Task: estimate the HSE06 result for orthorhombic VSn [Cmmm, orthorhombic].
Answer: calculated energy band gap 0.00 eV

Task: estimate the r2SCAN-L result for hexagonal Hf3TaN4 [P-6m2, hexagonal].
Answer: mean atomic volume 11.3 Å^3/atom

Task: estimate the r2SCAN result for orthorhombic NiMgGa [Amm2, orthorhombic].
Answer: ρ_calc 5.210 g/cc, mean NN distance 2.504 Å, cell length a 4.252 Å, b 5.378 Å, length of lattice vector c 8.515 Å and Mg-site bond length averaged over the 10 nearest neighbours 2.791 Å

Task: estimate the HSE06 result for B3GaSb4 [P3m1] (remark: doubtful: it includes the strain energy of another functional's geometry).
Answer: ΔHf 0.32 eV atom⁻¹

Q: What does r2SCAN+SOC give for V8Au [I4/mmm] (-2% biaxial strain in the (001) plane)?
A: The density of states within about 0.2 eV of the Fermi energy is 0.931 states/eV per atom.

Q: What does r2SCAN give for rhombohedral Sn5SSe3Te [R3m, rhombohedral]?
A: The mean atomic volume is 28.2 Å^3/atom.

Task: estimate the r2SCAN+D3(BJ) result for orthorhombic Sc3As2S [Immm, orthorhombic] (at 10 GPa).
Answer: density of states within about 0.2 eV of the Fermi energy 0.256 states/eV per atom

Task: estimate the BEEF-vdW result for Cd4S2SeTe [P3m1].
Answer: bulk modulus K 42 GPa

Task: estimate the HSE06 result for tetragonal Cd2AsI [I-42d, tetragonal] (at 2 GPa).
Answer: lowest optical-branch frequency at the BZ center (negative for an imaginary mode) 25.13 1/cm

Task: estimate the HSE06 result for tetragonal LiCuHgSiS4 [I-4, tetragonal].
Answer: ΔHf -0.75 eV atom⁻¹

Task: estimate the r2SCAN result for rhombohedral PdF3 [R-3c, rhombohedral] (+5.4% shear strain between [1-100] and [11-20]).
Answer: mean NN distance 2.002 Å, minimum first-shell coordination distance d_min of Pd 1.994 Å and longest Pd bond length in the first coordination shell 2.020 Å

Q: What does Stillinger-Weber (force field) give for Cd8S6SeTe [R3m] (+2% uniaxial strain along [0001], other dimensions held)?
A: The strain energy is 3.590 meV/atom and the longitudinal stress in uniaxial tension (+) or compression (−) is 2.167 GPa.

Task: estimate the HSE06 result for tetragonal Mg2SiSe4 [I-42m, tetragonal].
Answer: mean atomic volume 27.2 Å^3/atom

Q: What does LDA give for orthorhombic MgPbTi2O6 [Pmm2, orthorhombic] (remark: doubtful)?
A: The electron band mass is 0.93 m0.

Q: What does HSE06 give for tetragonal RbK4CuO2S [P4/mmm, tetragonal]?
A: The ΔHf is -1.08 eV atom⁻¹.

Q: What does PET-OMat-S (machine-learned potential) give for monoclinic Ba4PI4Br [C2/m, monoclinic] (+0.8% biaxial strain in the (100) plane)?
A: The mean atomic volume is 48.7 Å^3/atom.